First-principles data

B on Al's site next to C on N's site in wurtzite AlN (space group P63mc) (charge +2, spin 1/2, about Cs symmetry, nucleus: Al with 4 N at 1.88 to 1.93 Å, 4.97 Å from the atom with the most spin, mean of 2 alike) was studied in r²SCAN on HSE06 geometries (remark: the sign means little, as η is near 1), where its quadrupole coupling constant CQ(²⁷Al) equals 2.33 MHz.

The point defect Mn_Al in alpha-Al2O3 (charge +1, spin 3/2, about C3 symmetry, nucleus: Al with 6 O at 1.85 to 1.96 Å, 3.28 Å from the atom with the most spin, mean of 3 alike) was studied in HSE06 (remark: the sign means little, as η is near 1), where its quadrupole coupling constant CQ(²⁷Al) equals -1.82 MHz and its asymmetry of the EFG tensor equals 0.98.